{"compound": "amorphous In-Ga-Zn oxide (In:Ga:Zn = 1:3:6)", "system": "Zn atom (neighbours O at 1.85, 1.88 and 1.92 Å; nearest metal Zn at 2.89 Å; 4.51 Å from the defect) at an O vacancy (charge +1; the missing O was bonded to 2 Ga and 1 Zn; nearest metals Ga at 1.7 Å, Ga at 1.7 Å, Zn at 2.0 Å, Zn at 3.1 Å and Zn at 3.5 Å)", "method": "LAK on r2SCAN geometries", "remark": "not checked against measurements; a learned potential made the glass; the isotropic part lacks core polarization; this form is never the stable one in HSE06", "A_iso(⁶⁷Zn) [MHz]": 14.9, "principal value of A(⁶⁷Zn) with the smallest magnitude [MHz]": 14.1, "⁶⁷Zn hyperfine principal value (intermediate in magnitude) [MHz]": 14.6, "⁶⁷Zn hyperfine coupling Azz (largest-magnitude principal value) [MHz]": 16.2}
{"compound": "4H-SiC", "system": "boron at the silicon position, 4H polytype, charge -1, C3v symmetry, local vibrational mode: the highest of 3, mostly of atoms other than the defect's B, in a phonon gap", "method": "DFT (r2SCAN)", "remark": "its lab check passed, but had no case like this", "harmonic frequency [cm^-1]": 718}
{"compound": "YSi", "space_group": "Cmcm, orthorhombic", "system": "silicon vacancy", "method": "DFT (r2SCAN)", "relaxation volume V_rel calculated with a supercell of 96 lattice sites [Å^3]": 0.1}
{"compound": "Ge", "system": "substitutional oxygen, neutral, O relaxed off the site", "method": "hybrid DFT (HSE06)", "remark": "from a small supercell, whose images affect the defect strongly; rough, as it relaxed to another structure than r2SCAN's; that move may be an artifact of one k-point; rough, as its distortion may be an artifact of one k-point", "d(O–Ge) for the nearest Ge atom among the neighbours of O and of its original site [Å]": 2.00, "O–Ge distance for the 2nd to 3rd nearest Ge atoms among the neighbors of O and of its initial site [Å]": 2.08, "d(O–Ge) for the 4th closest Ge atom among the neighbours of O and of its initial site [Å]": 3.04}